Computed values

r2SCAN+rVV10 run on CsGaS₂-mC16 [C2/c, monoclinic] finished: shear elastic modulus = 9.1 GPa, elastic modulus (E) = 23.5 GPa, lateral contraction ratio ν = 0.29, D_calc = 3.67 g/cm³, bulk modulus (K) = 17.2 GPa, universal anisotropy index A^U = 3.1
r²SCAN run on Mg₄Ir₂AlSi [P6̄m2, hexagonal] finished: shear elastic modulus = 59.1 GPa, elastic modulus (E) = 150 GPa, lateral contraction ratio ν = 0.27, D_calc = 6.53 g/cm³, bulk modulus (K) = 101 GPa, universal anisotropy index A^U = 0.30